Computed values

cubic YGa3 (No. 221), neutral yttrium self-interstitial (Y_i), 32-atom cell / LDA / DOS within ~0.4 eV of E_F: 0.419 states/eV per atom
orthorhombic VRh2Pt (No. 40), neutral rhodium antisite on the vanadium site (Rh_V), 32-atom cell / r2SCAN / DOS within ~0.4 eV of E_F: 0.944 states/eV per atom
monoclinic In5GaP2Sb4 (No. 8), neutral copper interstitial (Cu_i), 24-atom cell / r2SCAN+SOC / DOS within ~0.4 eV of E_F: 0.158 states/eV per atom
Nb2VCr (C2) / rVV10 / DOS within ~0.4 eV of E_F: 1.125 states/eV per atom
orthorhombic Nb7Mo5 (No. 65), vanadium incorporated on the molybdenum sublattice (next to 4 Mo and 4 Nb), 1 in 10 / BEEF-vdW / DOS within ~0.4 eV of E_F: 0.942 states/eV per atom
V11Mo (Immm), neutral V vacancy (site 1 of 5), 24-atom cell / LDA / DOS within ~0.4 eV of E_F: 1.485 states/eV per atom
trigonal Co2Al2Ge (No. 164), neutral aluminum antisite on the germanium site (Al_Ge), 30-atom cell / PBEsol / DOS within ~0.4 eV of E_F: 0.638 states/eV per atom
trigonal Pt4SSe5Te2 (No. 156) / MS1 / DOS within ~0.4 eV of E_F: 0.293 states/eV per atom
tetragonal Ti2Ag (No. 139), lead incorporated on the silver sublattice (Pb_Ag), 1 in 9 / r2SCAN+SOC / DOS within ~0.4 eV of E_F: 0.818 states/eV per atom
cubic RuAl12 (No. 204), neutral ruthenium antisite on the aluminum site (Ru_Al), 26-atom cell / MS-PBEl / DOS within ~0.4 eV of E_F: 0.332 states/eV per atom
SrTa2Nb2O6 (P4/mmm), neutral O vacancy (3-fold site), 33-atom cell / HSE06 / DOS within ~0.4 eV of E_F: 0.185 states/eV per atom
orthorhombic Sc3TiN4 (No. 65) / r2SCAN / DOS within ~0.4 eV of E_F: 0.192 states/eV per atom
hexagonal Zr6MnSnPb (No. 174) / WC / DOS within ~0.4 eV of E_F: 1.069 states/eV per atom
Sc3Pd2Ni (P4/mmm), Au substituting for Pd, 1 in 8 / LDA / DOS within ~0.4 eV of E_F: 0.742 states/eV per atom
cubic YPdZn4 (No. 216) / HSE06 / DOS within ~0.4 eV of E_F: 0.451 states/eV per atom
trigonal Y3Rh2AuIn3 (No. 157), neutral indium antisite on the rhodium site (In_Rh), 27-atom cell / rVV10 / DOS within ~0.4 eV of E_F: 0.594 states/eV per atom
tetragonal BaRuIrGe2 (No. 119), neutral ruthenium vacancy (V_Ru), 25-atom cell / HSE12s / DOS within ~0.4 eV of E_F: 0.348 states/eV per atom
monoclinic TiVWFe7Co2 (No. 8) / PBEsol / DOS within ~0.4 eV of E_F: 1.308 states/eV per atom / spin polarization P close to the Fermi level: -20.27 % / highest spin magnetic moment among all atomic sites: 1.039 μB / enthalpy of mixing ΔH_mix from the R3m end members TiVWCo9 and TiVWFe9: -0.563 meV atom⁻¹
tetragonal CaRh4P3 (No. 123), neutral phosphorus antisite on the calcium site (P_Ca), 32-atom cell / optB88-vdW / DOS within ~0.4 eV of E_F: 0.394 states/eV per atom
In6Sn (R-3) / PBEsol (remark: doubtful) / DOS within ~0.4 eV of E_F: 0.517 states/eV per atom
tetragonal Sr2Zn4AlSn3 (No. 115) / LDA (remark: doubtful) / DOS within ~0.4 eV of E_F: 0.225 states/eV per atom
BaNb7O9 (P4/mmm), Bi substituting for Nb (site 3 of 3), 1 in 14 / HSE12s / DOS within ~0.4 eV of E_F: 0.173 states/eV per atom
orthorhombic Zr3Pd4P4 (No. 71) / PBEsol / DOS within ~0.4 eV of E_F: 0.396 states/eV per atom
rhombohedral In3Bi3Se8 (No. 166), silicon incorporated on the bismuth sublattice (Si_Bi), 1 in 6 / HSE06 / DOS within ~0.4 eV of E_F: 0.189 states/eV per atom